Q: What does G0W0@ωB97X-D3(BJ)//ωB97X-D3(BJ) give for gaseous ReS2 (name: rhenium disulfide) (remark: not checked against measurements)?
A: The ionization energy of occupied level 7, counted from the highest, degenerate levels grouped is 10.8 eV, the ionization energy of occupied level 8, counted from the highest, degenerate levels grouped is 11.4 eV, the ionization energy of occupied level 9, counted from the highest, degenerate levels grouped is 11.5 eV, the ionization energy of occupied level 10, counted from the highest, degenerate levels grouped is 11.6 eV, the ionization energy of occupied level 11, counted from the highest, degenerate levels grouped is 11.9 eV and the ionization energy of occupied level 12, counted from the highest, degenerate levels grouped is 12.1 eV.

Q: What does G0W0@ωB97X-D3(BJ)//ωB97X-D3(BJ) give for gaseous Si(iPr)Cl2 (name: dichloro(isopropyl)silicon) (remark: not checked against measurements)?
A: The ionization energy of occupied level 7, counted from the highest, degenerate levels grouped is 12.6 eV, the ionization energy of occupied level 8, counted from the highest, degenerate levels grouped is 12.7 eV, the ionization energy of occupied level 9, counted from the highest, degenerate levels grouped is 12.9 eV, the ionization energy of occupied level 10, counted from the highest, degenerate levels grouped is 13.1 eV, the ionization energy of occupied level 11, counted from the highest, degenerate levels grouped is 14.0 eV and the ionization energy of occupied level 12, counted from the highest, degenerate levels grouped is 14.1 eV.

Task: estimate the G0W0@ωB97X-D3(BJ)//ωB97X-D3(BJ) result for gaseous GeEtCl2 (name: dichloro(ethyl)germanium) (remark: not checked against measurements).
Answer: ionization energy of occupied level 7, counted from the highest, degenerate levels grouped 12.8 eV, ionization energy of occupied level 8, counted from the highest, degenerate levels grouped 13.1 eV, ionization energy of occupied level 9, counted from the highest, degenerate levels grouped 13.2 eV, ionization energy of occupied level 10, counted from the highest, degenerate levels grouped 13.6 eV, ionization energy of occupied level 11, counted from the highest, degenerate levels grouped 13.9 eV and ionization energy of occupied level 12, counted from the highest, degenerate levels grouped 15.1 eV

Task: estimate the G0W0@ωB97X-D3(BJ)//ωB97X-D3(BJ) result for gaseous MnOF (name: fluorooxomanganese) (remark: not checked against measurements; spin-contaminated).
Answer: ionization energy of occupied level 7, counted from the highest, degenerate levels grouped 13.4 eV, ionization energy of occupied level 8, counted from the highest, degenerate levels grouped 13.8 eV, ionization energy of occupied level 9, counted from the highest, degenerate levels grouped 14.1 eV, ionization energy of occupied level 10, counted from the highest, degenerate levels grouped 14.3 eV, ionization energy of occupied level 11, counted from the highest, degenerate levels grouped 15.0 eV and ionization energy of occupied level 12, counted from the highest, degenerate levels grouped 15.1 eV